Computed values

1. MgNbPd6 in P4/mmm, tetragonal, Mo(Nb) center, 1 in every 4 substituted: DFT (PBEsol) (remark: doubtful) electronic density of states near the Fermi level (within about 0.4 eV) 0.524 states/eV per atom
2. CaCu2Zn9 in P6/mmm, hexagonal, V(Zn)^{×} center (8-fold site), calculated in a cell of 36 atoms: DFT-LDA electronic density of states near the Fermi level (within about 0.4 eV) 0.283 states/eV per atom
3. MoVS2Se2 in P-6m2, hexagonal, Sb(Mo) center, 1 in every 4 substituted: SOGGA electronic density of states near the Fermi level (within about 0.4 eV) 0.563 states/eV per atom, spin polarization P close to the Fermi level -17.44 %, maximum local spin moment 0.728 μB
4. Be4B in P4/nmm, tetragonal, Zn(Be) center (11-fold site), 6.25% Zn-doped: HSEsol electronic density of states near the Fermi level (within about 0.4 eV) 0.084 states/eV per atom